Simulation summary

With LDA, we obtain for Cd3Au4Sc2 (P-3m1, no. 164) a calculated electronic band gap of 0.00 eV.